| compound | space group | system | theory | result |
|---|---|---|---|---|
| tantalum oxyphosphate (TaO(PO$_4$)) | P4/n | - | r2SCAN meta-GGA | frequency of the most intense IR-active phonon from 770 to 1250 cm⁻¹ 1024 1/cm; intensity of the strongest IR band in the 770–1250 cm⁻¹ region relative to the total IR intensity at all frequencies 51 %; IR intensity of the strongest mode between 770 and 1250 cm⁻¹ 5143 km/mol per formula unit; volume-normalised total infrared band strength in the range 770–1250 cm⁻¹ 68.09 km/mol per Å³ |
| AlO$_8$P$_2$Sc | I$\bar{4}$m2 | - | r2SCAN meta-GGA | frequency of the most intense IR-active phonon from 770 to 1250 cm⁻¹ 982 1/cm; intensity of the strongest IR band in the 770–1250 cm⁻¹ region relative to the total IR intensity at all frequencies 33 %; IR intensity of the strongest mode between 770 and 1250 cm⁻¹ 3671 km/mol per formula unit; volume-normalised total infrared band strength in the range 770–1250 cm⁻¹ 53.93 km/mol per Å³ |
| B$_5$Li$_3$O$_9$ | P2$_1$ | - | r2SCAN meta-GGA | frequency of the most intense IR-active phonon from 770 to 1250 cm⁻¹ 865 1/cm; intensity of the strongest IR band in the 770–1250 cm⁻¹ region relative to the total IR intensity at all frequencies 8 %; IR intensity of the strongest mode between 770 and 1250 cm⁻¹ 1314 km/mol per formula unit; volume-normalised total infrared band strength in the range 770–1250 cm⁻¹ 74.25 km/mol per Å³ |
| zircon-type scandium orthophosphate | I4$_1$/amd | - | r2SCAN meta-GGA | frequency of the most intense IR-active phonon from 770 to 1250 cm⁻¹ 987 1/cm; intensity of the strongest IR band in the 770–1250 cm⁻¹ region relative to the total IR intensity at all frequencies 39 %; IR intensity of the strongest mode between 770 and 1250 cm⁻¹ 2285 km/mol per formula unit; volume-normalised total infrared band strength in the range 770–1250 cm⁻¹ 54.96 km/mol per Å³ |
| calcite-type aluminum orthoborate | R$\bar{3}$c | window: 770 1250 | DFT (PBEsol) | frequency of the most intense IR-active phonon from 770 to 1250 cm⁻¹ 1243 1/cm; IR intensity of the strongest mode between 770 and 1250 cm⁻¹ 2164 km/mol per formula unit; volume-normalised total infrared band strength in the range 770–1250 cm⁻¹ 54.50 km/mol per Å³; intensity of the strongest IR band in the 770–1250 cm⁻¹ region relative to the total IR intensity at all frequencies 48 %; highest Γ-point phonon frequency without LO–TO splitting 1249 1/cm |
| N$_{16}$Si$_{11}$Ti | P$\bar{4}$ | - | r2SCAN meta-GGA | frequency of the most intense IR-active phonon from 770 to 1250 cm⁻¹ 824 1/cm; intensity of the strongest IR band in the 770–1250 cm⁻¹ region relative to the total IR intensity at all frequencies 35 %; IR intensity of the strongest mode between 770 and 1250 cm⁻¹ 14049 km/mol per formula unit; volume-normalised total infrared band strength in the range 770–1250 cm⁻¹ 96.52 km/mol per Å³ |
| BPO4 | Pa-3 | - | r2SCAN meta-GGA | frequency of the most intense IR-active phonon from 770 to 1250 cm⁻¹ 898 1/cm; intensity of the strongest IR band in the 770–1250 cm⁻¹ region relative to the total IR intensity at all frequencies 27 %; IR intensity of the strongest mode between 770 and 1250 cm⁻¹ 1749 km/mol per formula unit; volume-normalised total infrared band strength in the range 770–1250 cm⁻¹ 71.46 km/mol per Å³ |
| alpha-LiNOSi | - | - | r2SCAN meta-GGA | frequency of the most intense IR-active phonon from 770 to 1250 cm⁻¹ 834 1/cm; intensity of the strongest IR band in the 770–1250 cm⁻¹ region relative to the total IR intensity at all frequencies 24 %; IR intensity of the strongest mode between 770 and 1250 cm⁻¹ 801 km/mol per formula unit; volume-normalised total infrared band strength in the range 770–1250 cm⁻¹ 55.13 km/mol per Å³ |